CH3C(CH3)NH adsorbed on Si-terminated TaSi2(10-12) by rev-vdW-DF2 -> adsorption-induced change in zero-point energy 0.05 eV, adsorbate net charge from Bader charge analysis -1.29 e, Δφ on adsorption at 1.53 nm² per adsorbate -0.45 eV, upper end of the adsorbate's harmonic vibrational spectrum 3306 1/cm
RhCl3 adsorbed on Rh(211) by rev-vdW-DF2 (remark: some starts fell apart, so it may be short-lived) -> adsorption-induced change in zero-point energy 0.02 eV, adsorbate net charge from Bader charge analysis -0.84 e, Δφ on adsorption at 1.07 nm² per adsorbate 0.23 eV, upper end of the adsorbate's harmonic vibrational spectrum 240 1/cm
TiI4 on the Si-terminated C49-TiSi2(021) surface (a < c < b) by rev-vdW-DF2 (remark: the surface itself rearranges) -> adsorption-induced change in zero-point energy 0.01 eV, adsorbate net charge from Bader charge analysis -0.54 e, Δφ on adsorption at 1.36 nm² per adsorbate 0.01 eV, upper end of the adsorbate's harmonic vibrational spectrum 243 1/cm
Al(CH$_{2}$CHCH$_{2}$)I$_{2}$(ads) on RhAl(110) with Al/Rh termination by rev-vdW-DF2 (remark: some starts fell apart, so it may be short-lived) -> adsorption-induced change in zero-point energy 0.01 eV, adsorbate net charge from Bader charge analysis 0.29 e, Δφ on adsorption at 1.01 nm² per adsorbate -0.62 eV, upper end of the adsorbate's harmonic vibrational spectrum 3060 1/cm
Al(CH3)3 adsorbed on Ru(10-11) by rev-vdW-DF2 (remark: some starts fell apart, so it may be short-lived) -> adsorption-induced change in zero-point energy 0.03 eV, adsorbate net charge from Bader charge analysis 0.44 e, Δφ on adsorption at 0.93 nm² per adsorbate -0.58 eV, upper end of the adsorbate's harmonic vibrational spectrum 3007 1/cm
BH$_{2}$OH/Mo(111) by rev-vdW-DF2 -> adsorption-induced change in zero-point energy -0.03 eV, adsorbate net charge from Bader charge analysis -0.82 e, Δφ on adsorption at 1.2 nm² per adsorbate -0.16 eV, upper end of the adsorbate's harmonic vibrational spectrum 3583 1/cm
MoBr3 adsorbed on Mo/Si-terminated tetragonal MoSi2(110) by rev-vdW-DF2 -> adsorption-induced change in zero-point energy 0.03 eV, adsorbate net charge from Bader charge analysis -0.99 e, Δφ on adsorption at 1.25 nm² per adsorbate 0.44 eV, upper end of the adsorbate's harmonic vibrational spectrum 275 1/cm
AlF$_{3}$(ads) on IrAl(110) with Al/Ir termination by rev-vdW-DF2 -> adsorption-induced change in zero-point energy 0.03 eV, adsorbate net charge from Bader charge analysis -0.33 e, Δφ on adsorption at 1.02 nm² per adsorbate 0.65 eV, upper end of the adsorbate's harmonic vibrational spectrum 837 1/cm
Co(tmeda)Cl2 adsorbed on Co/Si-terminated CoSi(100), tmeda: tetramethylethylenediamine by rev-vdW-DF2 -> adsorption-induced change in zero-point energy 0.06 eV, adsorbate net charge from Bader charge analysis -0.73 e, Δφ on adsorption at 1.56 nm² per adsorbate -0.74 eV, upper end of the adsorbate's harmonic vibrational spectrum 3066 1/cm
IrF3 adsorbed on Ir(111) by rev-vdW-DF2 -> adsorption-induced change in zero-point energy 0.03 eV, adsorbate net charge from Bader charge analysis -0.64 e, Δφ on adsorption at 1.03 nm² per adsorbate 0.72 eV, upper end of the adsorbate's harmonic vibrational spectrum 599 1/cm
IrF$_{5}$ on the Si-terminated IrSi(011) surface (axes b < a < c) by rev-vdW-DF2 (remark: some starts fell apart, so it may be short-lived) -> adsorption-induced change in zero-point energy 0.01 eV, adsorbate net charge from Bader charge analysis -1.86 e, Δφ on adsorption at 1.57 nm² per adsorbate 1.07 eV, upper end of the adsorbate's harmonic vibrational spectrum 556 1/cm
adsorbed Al(C$_{2}$H$_{5}$)$_{2}$F on Al-terminated RuAl(100) by rev-vdW-DF2 -> adsorption-induced change in zero-point energy 0.01 eV, adsorbate net charge from Bader charge analysis -0.43 e, Δφ on adsorption at 1.07 nm² per adsorbate 0.12 eV, upper end of the adsorbate's harmonic vibrational spectrum 2993 1/cm
Si$_{2}$H$_{6}$ adsorbed on CsCl-type RuSi(110) with Ru/Si termination by rev-vdW-DF2 (remark: an adsorbate has partly split) -> adsorption-induced change in zero-point energy 0.03 eV, adsorbate net charge from Bader charge analysis 0.30 e, Δφ on adsorption at 0.97 nm² per adsorbate -0.17 eV, upper end of the adsorbate's harmonic vibrational spectrum 2116 1/cm
SiH$_{3}$F on Ni-terminated δ-Ni$_{2}$Si(100), indexed with b < a < c by rev-vdW-DF2 -> adsorption-induced change in zero-point energy -0.01 eV, adsorbate net charge from Bader charge analysis -0.01 e, Δφ on adsorption at 1.05 nm² per adsorbate 0.39 eV, upper end of the adsorbate's harmonic vibrational spectrum 2147 1/cm
adsorbed SiF$_{2}$I$_{2}$ on Si-terminated NbSi$_{2}$(10-12) by rev-vdW-DF2 -> adsorption-induced change in zero-point energy 0.01 eV, adsorbate net charge from Bader charge analysis -0.04 e, Δφ on adsorption at 1.53 nm² per adsorbate -0.19 eV, upper end of the adsorbate's harmonic vibrational spectrum 911 1/cm
(CH3)2NNH2 adsorbed on Cu(111) by rev-vdW-DF2 -> adsorption-induced change in zero-point energy 0.05 eV, adsorbate net charge from Bader charge analysis 0.10 e, Δφ on adsorption at 0.9 nm² per adsorbate -1.60 eV, upper end of the adsorbate's harmonic vibrational spectrum 3325 1/cm
cyclo[CH$_{2}$CH$_{2}$CH$_{2}$CHCH]/PtSi(011), Si-terminated (axes b < a < c) by rev-vdW-DF2 -> adsorption-induced change in zero-point energy 0.05 eV, adsorbate net charge from Bader charge analysis -1.10 e, Δφ on adsorption at 1.58 nm² per adsorbate -0.43 eV, upper end of the adsorbate's harmonic vibrational spectrum 2992 1/cm
MoO$_{2}$Br adsorbate on the mixed molybdenum/nitrogen termination of beta-Mo$_{2}$N(001) by rev-vdW-DF2 -> adsorption-induced change in zero-point energy 0.04 eV, adsorbate net charge from Bader charge analysis -1.09 e, Δφ on adsorption at 1.08 nm² per adsorbate 0.26 eV, upper end of the adsorbate's harmonic vibrational spectrum 723 1/cm
CH$_{3}$OH(ads) on NiSi(111) with Ni/Si termination by rev-vdW-DF2 -> adsorption-induced change in zero-point energy 0.05 eV, adsorbate net charge from Bader charge analysis -0.08 e, Δφ on adsorption at 1.16 nm² per adsorbate -0.84 eV, upper end of the adsorbate's harmonic vibrational spectrum 3304 1/cm
SiCl2 adsorbed on Si-terminated ZrSi2(021) (axes c < a < b) by rev-vdW-DF2 -> adsorption-induced change in zero-point energy 0.04 eV, adsorbate net charge from Bader charge analysis -0.26 e, Δφ on adsorption at 0.92 nm² per adsorbate 0.22 eV, upper end of the adsorbate's harmonic vibrational spectrum 491 1/cm
[CH3][N]1[SiH]2[N]([CH3])[C]12[CH3] adsorbed on Co(0001) by rev-vdW-DF2 (remark: some starts fell apart, so it may be short-lived) -> adsorption-induced change in zero-point energy 0.01 eV, adsorbate net charge from Bader charge analysis 0.43 e, Δφ on adsorption at 0.85 nm² per adsorbate -2.34 eV, upper end of the adsorbate's harmonic vibrational spectrum 3049 1/cm
CH$_{3}$(ads) on NiAl(110) with Al/Ni termination by rev-vdW-DF2 -> adsorption-induced change in zero-point energy 0.11 eV, adsorbate net charge from Bader charge analysis -0.57 e, Δφ on adsorption at 0.94 nm² per adsorbate -0.37 eV, upper end of the adsorbate's harmonic vibrational spectrum 2883 1/cm
[Al(N(CH$_{3}$)$_{2}$)2I] adsorbed on the Al$_{3}$Sc(111) slab with both Al and Sc in its terminating layer by rev-vdW-DF2 (remark: some starts fell apart, so it may be short-lived) -> adsorption-induced change in zero-point energy 0.04 eV, adsorbate net charge from Bader charge analysis -0.77 e, Δφ on adsorption at 1.16 nm² per adsorbate -0.23 eV, upper end of the adsorbate's harmonic vibrational spectrum 3034 1/cm
AlCl adsorbed on Al/Co-terminated CoAl(110) by rev-vdW-DF2 -> adsorption-induced change in zero-point energy 0.05 eV, adsorbate net charge from Bader charge analysis 0.72 e, Δφ on adsorption at 0.91 nm² per adsorbate 0.38 eV, upper end of the adsorbate's harmonic vibrational spectrum 561 1/cm
CH3CH2CH2CH3 adsorbed on Si-terminated Mo3Si(110) by rev-vdW-DF2 -> adsorption-induced change in zero-point energy -0.01 eV, adsorbate net charge from Bader charge analysis -0.04 e, Δφ on adsorption at 1.35 nm² per adsorbate -0.24 eV, upper end of the adsorbate's harmonic vibrational spectrum 3002 1/cm
CH3NNH on Pt(111) by rev-vdW-DF2 -> adsorption-induced change in zero-point energy 0.06 eV, adsorbate net charge from Bader charge analysis 0.05 e, Δφ on adsorption at 1.29 nm² per adsorbate -1.27 eV, upper end of the adsorbate's harmonic vibrational spectrum 3273 1/cm
adsorbed CH$_{3}$Cl on the Al-terminated γ-TiAl(110) surface by rev-vdW-DF2 -> adsorption-induced change in zero-point energy 0.02 eV, adsorbate net charge from Bader charge analysis -0.06 e, Δφ on adsorption at 1.37 nm² per adsorbate -0.39 eV, upper end of the adsorbate's harmonic vibrational spectrum 3087 1/cm
(CH3)2NNH2 on Ni(111) by rev-vdW-DF2 -> adsorption-induced change in zero-point energy 0.06 eV, adsorbate net charge from Bader charge analysis 0.15 e, Δφ on adsorption at 0.85 nm² per adsorbate -1.90 eV, upper end of the adsorbate's harmonic vibrational spectrum 3365 1/cm
WI$_{4}$/W(110) by rev-vdW-DF2 (remark: some starts fell apart, so it may be short-lived) -> adsorption-induced change in zero-point energy 0.02 eV, adsorbate net charge from Bader charge analysis -1.12 e, Δφ on adsorption at 1.14 nm² per adsorbate -0.97 eV, upper end of the adsorbate's harmonic vibrational spectrum 160 1/cm
SiH2I2 adsorbed on Si-terminated tetragonal WSi2(112) by rev-vdW-DF2 -> adsorption-induced change in zero-point energy 0.01 eV, adsorbate net charge from Bader charge analysis 0.06 e, Δφ on adsorption at 1.24 nm² per adsorbate -0.44 eV, upper end of the adsorbate's harmonic vibrational spectrum 2188 1/cm
SiBrCl$_{3}$/HfSi(210) (Si termination, lattice parameters b < c < a) by rev-vdW-DF2 -> adsorption-induced change in zero-point energy 0.01 eV, adsorbate net charge from Bader charge analysis -0.12 e, Δφ on adsorption at 1.07 nm² per adsorbate -0.37 eV, upper end of the adsorbate's harmonic vibrational spectrum 584 1/cm
SiF$_{4}$ on Si-terminated RhSi(011) (MnP prototype, axes b < a < c) by rev-vdW-DF2 -> adsorption-induced change in zero-point energy 0.02 eV, adsorbate net charge from Bader charge analysis -0.06 e, Δφ on adsorption at 1.58 nm² per adsorbate 0.00 eV, upper end of the adsorbate's harmonic vibrational spectrum 977 1/cm